First-principles data

With HSE06, we obtain for interstitial H in amorphous In-Si oxide (In:Si = 14:1) (remark: a learned potential made the glass; probably too shallow; leaves out levels buried in the valence band) a σ<sub>sites</sub> of the occupied KS H level, charge -1 of 0.19 eV.